Q: What does r2SCAN+rVV10//rev-vdW-DF2 give for the reaction AlH3(N(CH3)3)* → AlH3* + N(CH3)3* on Ir(111) (remark: the same calculation in rev-vdW-DF2 missed its lab check; it probably has a faster way to split; only an estimate, as no saddle converged)?
A: The E<sub>a</sub> from the adsorbed reactant is 2.00 eV and the transition-state energy referenced to the vapor-phase reactant is -3.29 eV.

Task: estimate the optB88-vdW//rev-vdW-DF2 result for the reaction BH2F* → BH2* + F* on Ru(0001) (remark: the same calculation in rev-vdW-DF2 missed its lab check; a bond is so stretched that an adsorbate may be little more than its pieces).
Answer: E<sub>a</sub> from the adsorbed reactant 1.32 eV

Q: What does rev-vdW-DF2 give for the Mo(110) surface reaction Cp → cyclo[CCHCHCHCH] + H (all species adsorbed) (remark: this method missed its lab check)?
A: The E<sub>a</sub> from the adsorbed reactant is 0.75 eV.

Q: What does optB88-vdW//rev-vdW-DF2 give for the reaction RhO(MeCp)* → RhO* + (MeCp)* on Rh(211) (remark: the same calculation in rev-vdW-DF2 missed its lab check)?
A: The E<sub>a</sub> from the adsorbed reactant is 0.91 eV.

Task: estimate the rev-vdW-DF2 result for the reaction NO* → N* + O* on Sc/Si-terminated ScSi(010) (axes c < a < b) (remark: this method missed its lab check).
Answer: E<sub>a</sub> from the adsorbed reactant 0.00 eV

Q: What does optB88-vdW//rev-vdW-DF2 give for the reaction AlH(CH3)2* → AlH(CH3)* + CH3* on Al/Ni-terminated NiAl(110) precovered with 12.8 Al per nm² (0.94 nm² cell) (remark: the same calculation in rev-vdW-DF2 missed its lab check on clean surfaces' barriers; the surface itself rearranges)?
A: The E<sub>a</sub> from the adsorbed reactant is 0.29 eV, the transition-state energy referenced to the vapor-phase reactant is -1.14 eV and the change in transition-state energy from the clean surface, with both energies relative to the gas is 0.15 eV.

Task: estimate the r2SCAN+rVV10//rev-vdW-DF2 result for release of N,N'-dimethylacetamidinate from adsorbed Al(Me-amd)(CH<sub>3</sub>)<sub>2</sub> as Me-amd*, leaving Al(CH<sub>3</sub>)<sub>2</sub>*, on Al/Ir-terminated IrAl(110) (Me-amd: N,N'-dimethylacetamidinate) (remark: the same calculation in rev-vdW-DF2 missed its lab check).
Answer: E<sub>a</sub> from the adsorbed reactant 0.15 eV and transition-state energy referenced to the vapor-phase reactant -2.10 eV

Q: What does rev-vdW-DF2 give for the reaction CH3CH2CH2CH3* → CH3CH2CH2CH2* + H* on Si-terminated CoSi2(111) (remark: this method missed its lab check)?
A: The E<sub>a</sub> from the adsorbed reactant is 1.27 eV and the transition-state energy referenced to the vapor-phase reactant is 0.91 eV.

Q: What does r2SCAN+rVV10//rev-vdW-DF2 give for hydrogen transfer from adsorbed SiHN(CH<sub>3</sub>)<sub>2</sub> to the Si-terminated (10-11) surface of hexagonal MoSi<sub>2</sub> to form adsorbed SiN(CH<sub>3</sub>)<sub>2</sub> (remark: the same calculation in rev-vdW-DF2 missed its lab check)?
A: The E<sub>a</sub> from the adsorbed reactant is 0.99 eV.

Task: estimate the RPBE//rev-vdW-DF2 result for the elementary step SiCl<sub>2</sub>OCH<sub>3</sub>* + * → SiClOCH<sub>3</sub>* + Cl* on NbSi<sub>2</sub>(10-12) with Si termination (remark: the surface itself rearranges).
Answer: E<sub>a</sub> from the adsorbed reactant 0.75 eV

Q: What does optB88-vdW//rev-vdW-DF2 give for the decomposition of surface-bound BH<sub>2</sub> to surface-bound BH and hydrogen adatom on Cu(111) (remark: the same calculation in rev-vdW-DF2 missed its lab check)?
A: The E<sub>a</sub> from the adsorbed reactant is 0.55 eV.

Q: What does r2SCAN+rVV10//rev-vdW-DF2 give for the elementary step *SiI<sub>3</sub> → *SiI<sub>2</sub> + *I on the Si/Ti-terminated (131) facet of TiSi<sub>2</sub> (C54 structure, a < b < c) (remark: the same calculation in rev-vdW-DF2 missed its lab check; the path may rise further; the barrier may be far too high, as the path may not begin at the reactant's lowest pose; only an estimate, as no saddle converged; further bonds break past the saddle)?
A: The E<sub>a</sub> from the adsorbed reactant is 0.40 eV.

Q: What does optB88-vdW//rev-vdW-DF2 give for the decomposition of surface-bound SiHCl<sub>2</sub> to surface-bound SiCl<sub>2</sub> and hydrogen adatom on Ni(111) (remark: the same calculation in rev-vdW-DF2 missed its lab check; the saddle is mainly another motion than the bond's breaking)?
A: The E<sub>a</sub> from the adsorbed reactant is 0.04 eV.

Task: estimate the rev-vdW-DF2 result for the reaction Al(CH3)BrCl* → AlBrCl* + CH3* on Al-terminated Al3Ti(110) (remark: this method missed its lab check).
Answer: E<sub>a</sub> from the adsorbed reactant 0.34 eV and transition-state energy referenced to the vapor-phase reactant -1.48 eV

Q: What does optB88-vdW//rev-vdW-DF2 give for the loss of one H atom from adsorbed CH<sub>3</sub>CH(CH<sub>3</sub>)NC(CH<sub>2</sub>)NCH(CH<sub>3</sub>)CH<sub>3</sub> to the Ni/Si-terminated NiSi(111) surface, leaving CH<sub>3</sub>CH(CH<sub>3</sub>)NC(CH<sub>2</sub>)NC(CH<sub>3</sub>)CH<sub>3</sub>* and H* (remark: the same calculation in rev-vdW-DF2 missed its lab check; the barrier may be too low, as DFT didn't follow the whole path)?
A: The E<sub>a</sub> from the adsorbed reactant is 1.19 eV.

Q: What does rev-vdW-DF2 give for the reaction AlH3(N(CH3)3)* → AlH3* + N(CH3)3* on Al-terminated θ-CuAl2(001) precovered with 2.2 acac per nm² (1.83 nm² cell, acac: acetylacetonate) (remark: this method missed its lab check on clean surfaces' barriers; the surface itself rearranges; the layer rearranges into a higher form than its reference, and a lower one may exist; the layer has a lower arrangement that the search missed; only an estimate, as no saddle converged)?
A: The E<sub>a</sub> from the adsorbed reactant is 1.02 eV.

Q: What does optB88-vdW//rev-vdW-DF2 give for the reaction star-C4* → CCC* + C* on Al/Rh-terminated RhAl(110) (star-C4: three bare carbon atoms around a fourth) (remark: the same calculation in rev-vdW-DF2 missed its lab check)?
A: The E<sub>a</sub> from the adsorbed reactant is 0.88 eV.

Q: What does r2SCAN+rVV10//rev-vdW-DF2 give for CHCHCHCC* → CCHCHCC* + H* on the Mo/N-terminated β-Mo<sub>2</sub>N(001) surface (remark: the same calculation in rev-vdW-DF2 missed its lab check)?
A: The E<sub>a</sub> from the adsorbed reactant is 1.11 eV.

Task: estimate the RPBE//rev-vdW-DF2 result for SiClI<sub>2</sub>* → SiClI* + I* on the Si-terminated tetragonal WSi<sub>2</sub>(112) surface.
Answer: E<sub>a</sub> from the adsorbed reactant 0.29 eV

Task: estimate the rev-vdW-DF2 result for the reaction AlH(CH3)2Cl* → Al(CH3)2Cl* + H* on Al-terminated Al3Ta(110) (remark: this method missed its lab check).
Answer: E<sub>a</sub> from the adsorbed reactant 0.73 eV

Task: estimate the optB88-vdW//rev-vdW-DF2 result for the reaction CH3CH(CH3)NC(CH3)N* → CH3CH(CH2)NC(CH3)N* + H* on Al/Co-terminated CoAl(110) (remark: the same calculation in rev-vdW-DF2 missed its lab check).
Answer: E<sub>a</sub> from the adsorbed reactant 0.72 eV

Task: estimate the r2SCAN+rVV10//rev-vdW-DF2 result for the reaction NiCp(NO)* → Ni(Cp)* + NO* on Si-terminated NiSi2(111) (remark: the same calculation in rev-vdW-DF2 missed its lab check).
Answer: E<sub>a</sub> from the adsorbed reactant 0.51 eV and transition-state energy referenced to the vapor-phase reactant -1.33 eV

Task: estimate the optB88-vdW//rev-vdW-DF2 result for the reaction Ru(CH2C(CH)CH2)(CO)3* → Ru(CO)3* + CH2C(CH)CH2* on Al-terminated RuAl(100) (remark: the same calculation in rev-vdW-DF2 missed its lab check).
Answer: E<sub>a</sub> from the adsorbed reactant 0.42 eV

Task: estimate the r2SCAN+rVV10//rev-vdW-DF2 result for the decomposition of surface-bound WO(OH)Cl<sub>2</sub> to surface-bound WO<sub>2</sub>Cl<sub>2</sub> and hydrogen adatom on W(110) (remark: the same calculation in rev-vdW-DF2 missed its lab check).
Answer: E<sub>a</sub> from the adsorbed reactant 0.60 eV

Q: What does rev-vdW-DF2 give for the reaction Zr(Cp)* → Zr(cyclo[CCHCHCHCH])* + H* on Si-terminated ZrSi2(021) (axes c < a < b) (remark: this method missed its lab check)?
A: The E<sub>a</sub> from the adsorbed reactant is 1.77 eV.

Task: estimate the r2SCAN+rVV10//rev-vdW-DF2 result for acac ligand transfer from adsorbed Co(acac)2 to the Co(0001) surface leaving adsorbed Co(acac) (acac: acetylacetonate) (remark: the same calculation in rev-vdW-DF2 missed its lab check; its magnetic state may differ from rev-vdW-DF2's; may be bound too weakly, as this method favours another spin; it probably has a faster way to split; only an estimate, as no saddle converged).
Answer: E<sub>a</sub> from the adsorbed reactant 0.97 eV and transition-state energy referenced to the vapor-phase reactant -1.66 eV

Task: estimate the optB88-vdW//rev-vdW-DF2 result for the dissociation step C2(a) → 2 C(a) on Al<sub>3</sub>Sc(111) with an outermost layer of Al and Sc atoms (remark: the same calculation in rev-vdW-DF2 missed its lab check; the surface itself rearranges).
Answer: E<sub>a</sub> from the adsorbed reactant 1.29 eV